[HSE06] wurtzite AlN in P63mc, Na on Al's site, charge 0, spin 1, about Cs symmetry, nucleus: N with 3 Al at 1.81 to 1.82 Å and 1 Na at 2.15 Å, 3.6 Å from the atom with the most spin: principal ¹⁴N hyperfine value (smallest in size) = -0.15 MHz, principal ¹⁴N hyperfine value (middle in size) = -0.51 MHz, principal ¹⁴N hyperfine value (largest in size) = 4.18 MHz, core-polarization part of the isotropic ¹⁴N hyperfine coupling = -1.59 MHz